Computed values

1. ordered Sn0.3125Ge0.0625Si0.625 [No. 3]: PET-MAD-S 1.6 (machine-learned potential) polycrystalline shear modulus in the Voigt-Reuss-Hill approximation 38.28 GPa, Young's modulus E in the Hill approximation 96.55 GPa, Hill-averaged Poisson ratio 0.261, hardness (Vickers, empirical estimate) 5.781 GPa, polycrystalline longitudinal sound velocity 5.431 km/s, transverse sound velocity vt of the polycrystalline aggregate 3.089 km/s